Calculated properties

RPBE gives a single Co adatom on two layers of pseudomorphic Pd on Ru(0001) (remark: not checked against measurements; the added element's arrangement is assumed) a lowest hopping diffusion barrier of 0.104 eV.
RPBE predicts that the Co monomer on Mo(110) with a quarter of the first-layer atoms replaced by Cr (remark: not checked against measurements; functionals disagree on its spin; the added element's arrangement is assumed) has a lowest hopping diffusion barrier of 0.572 eV and an exchange diffusion barrier with a surface atom of 1.422 eV.